First-principles data

Compound, Space group, System, Method, Remark, Common logarithm of the equilibrium I-to-host atom ratio in solid solution at 100 °C, Common logarithm of the equilibrium I-to-host atom ratio in solid solution at 400 °C, Common logarithm of the equilibrium I-to-host atom ratio in solid solution at 800 °C
cubic nickel monoaluminide, #221, "interstitial I atom (I_i), I takes a site of Al and pushes that atom out, under 1 bar of I2, if no compound forms", RPBE on rescaled r²SCAN geometries, "not checked against measurements; the lowest interstitial has a host atom off its site, which may take a high barrier to reach; the small cell strains the interstitial, raising its energy", -126.8, -71.7, -46.1
orthorhombic nickel monosilicide, #62, "interstitial I atom (I_i), I takes a site of Si and pushes that atom out, under 1 bar each of HI and H2, if no compound forms", PBEsol on rescaled r²SCAN geometries, "not checked against measurements; the lowest interstitial has a host atom off its site, which may take a high barrier to reach; the small cell strains the interstitial, raising its energy", -91.4, -53.1, -35.2
cubic AlIr, #221, "interstitial I atom (I_i), under 1 bar of I2, if no compound forms", r²SCAN+rVV10 on rescaled r²SCAN geometries, "not checked against measurements; the real crystal is probably full of vacancies, unlike this ideal one; the small cell strains the interstitial, raising its energy", -197.6, -111.6, -71.6
cubic hafnium mononitride, #225, "interstitial I atom (I_i), I takes a site of N and pushes that atom out, under 1 bar of I2, if no compound forms", r²SCAN+rVV10 on rescaled r²SCAN geometries, "not checked against measurements; the lowest interstitial has a host atom off its site, which may take a high barrier to reach; the small cell strains the interstitial, raising its energy", -195.7, -110.4, -70.8